interstitial-type O defect near the boundary of non-crystalline HfO₂ on non-crystalline InGaZn₄O₇, 0.5 Å into the amorphous InGaZn4O7 from interface 1, bonded to 1 Ga + 1 In + 2 Zn at charge 0, bonded to 1 Ga + 1 In + 2 Zn at charge -2; TASK (remark: one site in one model; the glass itself may hold the carrier; includes a wider rearrangement of the stack; the defect moves or rebonds away from this site; the same calculation in HSE06 missed its lab check); transition level above valence band of amorphous InGaZn4O7 (0/-2): 0.86 eV
N_O-H complex near the a-Al₂O₃/a-InGaZn₄O₇ interface, d_int = 0.3 Å (in a-Al₂O₃, from interface #1); HISS (remark: one site in one model; a metastable level in HSE06; includes a wider rearrangement of the stack; an unsure charge correction; the same calculation in HSE06 missed its lab check); transition level above valence band of amorphous InGaZn4O7 (+6/+5): 1.44 eV; transition level above valence band of amorphous InGaZn4O7 (+5/+4): 1.18 eV; transition level above valence band of amorphous InGaZn4O7 (+4/+3): 1.13 eV